| Formula | Method | Remark | Result |
|---|---|---|---|
| Fm-3m Al(110) on R-3m TlBiTe2(01-12), fit 3 | r²SCAN+rVV10 | this method failed a lab check: work of separation | work of separation 0.666 J/m2 |
| Pnma YF3(010) on Pnma GeSe(001) | r²SCAN+rVV10 | - | work of separation 0.242 J/m2; shortest interatomic distance across the interface 2.79 angstrom; interface dipole (ID) 0.364 eV |
| ZrB2 (10-11) (P6/mmm) on top of GeO2 (110) (P42/mnm) | r²SCAN+rVV10 | - | shortest interatomic distance across the interface 1.48 angstrom; interface dipole (ID) -2.29 eV |
| film of Ni3S2 (01-12) (R32) on P (010) (Cmce) | r²SCAN+rVV10 with HSE06 band edges | this method failed a lab check: a barrier's change between two metals on one substrate | Schottky barrier Φn 0.422 eV; Schottky barrier Φp -0.0292 eV |
| Sr-ended SrSnO3 (010)–Tl (0001) interface | r²SCAN+rVV10 | - | interfacial spacing d 2.93 angstrom |
| Ho (10-10) (P63/mmc) on top of CdS (110) (F-43m) | r²SCAN+rVV10 | this method failed a lab check: work of separation | work of separation 2.51 J/m2 |
| Pa-3 SrN2O6(110) on I-42d CuAlTe2(110) | r²SCAN+rVV10 | - | work of separation 0.329 J/m2; shortest interatomic distance across the interface 1.89 angstrom; interface dipole (ID) -0.959 eV |
| Y3TaO7 (100) (C2221)/SiC (110) (F-43m) stack | r²SCAN+rVV10 with HSE06 band edges | - | valence band offset (Y3TaO7 relative to SiC) -1.83 eV; conduction band offset (Y3TaO7 relative to SiC) 1.01 eV |
| P63/mmc NiAs(10-10) on Fm-3m ScSb(100) | r²SCAN+rVV10 | - | work of separation 0.909 J/m2; shortest interatomic distance across the interface 2.67 angstrom; contact potential difference Φ(NiAs) − Φ(ScSb) 0.791 eV |
| film of YP (100) (Fm-3m) on La2SiO5 (10-1) (P21/c) | r²SCAN+rVV10 with HSE06 band edges | this method failed a lab check: a barrier's change between two metals on one substrate | Schottky barrier Φn 2.59 eV; Schottky barrier Φp 3.65 eV |
| SrTiO3 (100) (Pm-3m)/C (100) (Fd-3m) stack | r²SCAN+rVV10 with HSE06 band edges | - | valence band offset (SrTiO3 relative to C) -1.73 eV; conduction band offset (SrTiO3 relative to C) -3.70 eV |
| LaAsTe (001) (Pnma)/ZnS (110) (F-43m) stack | r²SCAN+rVV10 with HSE06 band edges | - | valence band offset (LaAsTe relative to ZnS) 1.98 eV; conduction band offset (LaAsTe relative to ZnS) -0.973 eV |
| PbSb2O6 (11-20) (P-31m)/CuGaS2 (103) (I-42d) stack | r²SCAN+rVV10 with HSE06 band edges | - | valence band offset (PbSb2O6 relative to CuGaS2) -2.02 eV; conduction band offset (PbSb2O6 relative to CuGaS2) -0.994 eV |
| K (100) (Im-3m) on top of LiOH (001) (P4/nmm) | r²SCAN+rVV10 | this method failed a lab check: work of separation | work of separation 0.215 J/m2 |
| Ga0.3125In0.6875As/In0.4375Al0.1875Ga0.375As0.375P0.625 interface grown on InP(001) | HSE06 with spin–orbit coupling | - | conduction band offset (In0.4375Al0.1875Ga0.375As0.375P0.625 relative to Ga0.3125In0.6875As) 0.593 eV; valence band offset (Ga0.3125In0.6875As relative to In0.4375Al0.1875Ga0.375As0.375P0.625) 0.281 eV; computed bandgap of Ga0.3125In0.6875As 0.477 eV; computed bandgap of In0.4375Al0.1875Ga0.375As0.375P0.625 1.35 eV |
| V2O5 (001) (P21/m) on top of MoS2 (0001) (R3m) | r²SCAN+rVV10 | - | work of separation 0.209 J/m2; shortest interatomic distance across the interface 2.77 angstrom; interface dipole (ID) 1.69 eV |